Simulation summary

crystal	space group	theory	result
CuCs₅Sb₂	R-3m, no. 166	r2SCAN+rVV10	hole mass (harmonic mean over directions) 0.887 m_e
AlScGaIn₃P₆	C2, no. 5	PBEsol	hole mass (harmonic mean over directions) 0.413 m_e; median energy of the optical transitions 3.737 eV; energy of mixing from In3GaAl2P6 and In3GaSc2P6 in the C222 structure 1.259 meV/atom